DFT-LDA gives Mg3Cd3S2Te4 (space group Pm) a me* of 0.14 m₀. AM05 gives ZnHg3Mg2S6 (space group P3m1) (at a pressure of 1 GPa) a me* of 0.11 m₀. DFT (PBEsol) gives PbTiSe3 (space group Amm2) (remark: doubtful) a me* of 1.07 m₀. DFT-LDA gives C2Cl4N3P (space group Cmcm) (ε_[001] = -3%, uniaxial) (remark: doubtful) a me* of 4.85 m₀. DFT (PBEsol) gives CsTlAg2Br4 (space group I222) a me* of 3.17 m₀. DFT (PBEsol) gives Ag4Cd2SiGeS8 (space group Pm) (+2% biaxial strain in the (001) plane) a me* of 0.14 m₀. GLLB-SC gives HgCd5SSe5 (space group P3m1) a me* of 0.08 m₀. TM predicts that Ba2La2O5 (space group P4/mmm) has a me* of 0.43 m₀. MGGAC gives HgZn4S3Se2 (space group I-4m2) a me* of 0.19 m₀. r²SCAN+rVV10 predicts that triclinic rubrene (C42H28) (remark: doubtful) has a me* of 4.73 m₀. r2SCAN meta-GGA gives monoclinic Ga2S3 (shear strain of +3.38% between the [001] and [010] directions) a me* of 0.28 m₀. HSE12 gives an atomically thin sheet of NbSe2Cl2 (εyy = +2%, other strain components zero, y in-plane and ⊥ shortest lattice vector) a me* of 1.41 m₀. HSE06 hybrid DFT predicts that B2 BaS (at a pressure of 3 GPa) has a me* of 0.36 m₀. HSE06 hybrid DFT predicts that HgCdZn2Se4 (space group I-42m) has a me* of 0.10 m₀. WC gives C4H16Cl6N2Pt (space group Immm) (ε_[100] = -1.6%, uniaxial) (remark: doubtful) a me* of 2.48 m₀. r2SCAN meta-GGA gives BiAlRbH (space group P3m1) a me* of 0.08 m₀. rVV10 predicts that AgScSe2 (space group R-3m) has a me* of 1.10 m₀. TPSS predicts that TiSnO3 (space group I4/m) has a me* of 1.05 m₀. DFT (PBEsol) gives Hf2N2O (space group C2/m) (+2% biaxial strain parallel to (001), zero out-of-plane strain) a me* of 1.13 m₀. DFT (PBEsol) predicts that Li2CoCrO4 (space group C2/m) (remark: doubtful) has a me* of 1.48 m₀. GLLB-SC predicts that CuAu-ordered InAlAs2 (space group P-4m2) (at 2 GPa) has a me* of 0.10 m₀. vdW-DF3-opt2 predicts that InLaBi2O6 (space group R3) has a me* of 1.15 m₀. DFT-LDA predicts that CdBa3O4 (space group Cmmm) (with the lattice vectors of Ba3SrO4) has a me* of 0.30 m₀. r2SCAN meta-GGA predicts that LuLiO2 (space group I41/amd) ((110) in-plane biaxial strain of +1.5%) has a me* of 0.44 m₀. r2SCAN meta-GGA gives Ca2Ti2SnO8 (space group C2/m) (-3% uniaxial strain along [001]) (remark: doubtful) a me* of 2.44 m₀. r2SCAN meta-GGA gives ZrGeO4 (space group I41/a) (+2.25% shear strain between [100] and [001]) (remark: doubtful) a me* of 1.00 m₀. DFT (PBEsol) gives cubic SnBaO3 a me* of 0.16 m₀. In experiments on SnBaO3 (cubic perovskite, Pm-3m), the electron mass is 0.36 m_e (film, 7.6e+20 carriers per cm³, degenerate n-type). r2SCAN meta-GGA gives PbCsH (space group P21/m) a me* of 0.12 m₀. N12 predicts that MgCd3S2Se2 (space group R-3m) has a me* of 0.23 m₀. DFT-LDA predicts that InAuGeSe2S2 (space group C2) (ε_[100] = +0.8%, uniaxial) has a me* of 0.11 m₀. DFT (PBEsol) predicts that Ag3AsSe3 (space group R3c) (+1.5% biaxial strain in the (0001) plane, other dimensions held) has a me* of 0.38 m₀. r2SCAN meta-GGA gives NbLa2LiO6 (space group R3) (remark: doubtful) a me* of 2.12 m₀.